DFT results

Formula  Symmetry  measured  Functional  Remark  Computed band gap E_g [eV]
Ca₆Sn₂NF  #225  -  GW (G₀W₀@r2SCAN)  -  0.88
ordered K₀.₅Na₀.₅Cl  #166  -  r2SCAN+rVV10  -  5.79
Cu₃I₂Cl  #44  -  HSE  -  2.47
Ni5AgZn6  Cmmm  -  r²SCAN  -  0.00
RbCdSbF6  P3  -  HSE  -  5.36
Y  Fmm2  Y (α, P63/mmc): band gap 0 eV (a metal, no gap)  r²SCAN  -  0.00
LaNiGeSi₂  #107  -  r²SCAN  -  0.00
LaSc₂Mg  #71  -  r²SCAN  -  0.00
BaAu₂GeSe₄  #23  -  HSE  -  1.04
SrPuO₅  #15  -  HSE  -  2.32
ordered RuTe₁.₅Se₀.₅  #6  -  HSE  -  0.00
CaSO4  P6422  -  GW (G₀W₀@r2SCAN)  -  9.39
Ba7H12I2  P-6  -  HSE  -  4.09
CuFe2H2As2O10  P-1  -  HSE  -  3.34
Li₃AlAs₂  #72  -  HSE  -  1.71
Sr₈PdRh₃O₁₆  #82  -  HSE  -  1.20
ZnV2O2F8  P-1  -  HSE  -  5.33
CaNiPdAs₂  #119  -  HSE  -  0.00
CsRhNpS₃  #11  -  HSE  -  0.00
GaPSe₄  #82  -  HSE  -  2.24
SmB₃O₆  #15  -  HSE  4f levels left out  7.45
YbMn(PO4)2  P-1  -  HSE  -  3.43
PdRh₃Se₈  #12  -  r2SCAN+rVV10  -  0.00
KTl₂Sn₂Br₇  #44  -  HSE  -  2.26
Mg₃Hf₂TiN₆  #12  -  r²SCAN  -  1.09
Ca₂GeS₄  #70  -  HSE  -  3.16
CH4N3Rb  Pnma  -  GW (G₀W₀@r2SCAN)  -  6.62
SnVTe₄  #12  -  HSE  -  0.00
ZrTiSnC  #164  -  HSE  -  0.00
C₂₀H₁₀Br₂N₂  #15  -  r2SCAN+rVV10  -  1.75
hexagonal perovskite Ba₃ErRu₂O₉  -  -  r²SCAN  4f levels left out  0.67
Rb₃CePu₂O₉  #8  -  HSE  -  2.26